Computed values

Formula	Case	Theory	Remark	log10 of the uptake selectivity for Co(0001) over SiO2 (ratio of rates) at 150 °C	log10 of the uptake selectivity for Co(0001) over SiO2 (ratio of rates) at 250 °C	log10 of the uptake selectivity for Co(0001) over SiO2 (ratio of rates) at 350 °C
pristine Co(0001) compared to a-SiO2 with a surface OH density of 4.1 per nm²	initial uptake of bis(cyclopentadienyl)cobalt after the inhibitor acetylacetone (enol) (100 Pa; a layer with a one-molecule gap in each cell wherever it stays), p_precursor = 10 Pa	transition-state theory on rev-vdW-DF2//r2SCAN+rVV10 (no better than guessing on published processes)	this method missed its lab check on sticking probabilities; first steps on ideal surfaces, not a film's selectivity; one patch of a glass that a learned potential made; the slab has a lower form; this approach missed its lab check on selectivity; uptake on Co(0001) may be too high	11.5	9.1	7.3